Calculated properties

AlGe$_{2}$LaTi (space group I-4m2, tetragonal), tungsten dopant on a titanium site ($\mathrm{W_{Ti}}$), 1 out of 5; LDA; density of electronic states g(E) within roughly 0.4 eV on either side of the Fermi level 0.782 states/eV per atom